formula, space group, case, theory, calculated smallest valence-to-conduction band separation at the same k-point [eV]
Tl₃RbBr₄, Pm3̄m, spin-unpolarized, r2SCAN+rVV10, 2.37
H₂Si₃O₅, I4̄, -, PBE, 6.72